DFT results

compound	system	functional	remark	Bader charge of the Cd atom [e]	net Bader charge of all ligands [e]	Cd atom outward displacement [Å]	bond length from the Cd atom to its nearest bonded surface atom [Å]	number of bonds anchoring the cadmium atom to the surface that remain
(111) CdF2 surface	top Cd atom (originally bonded to 7 F) carrying 1 NMe2 (the surface has 1 F fewer), 1.50 nm² cell	r2SCAN+rVV10	a state may be metastable	1.41	-0.44	0.13	2.32	6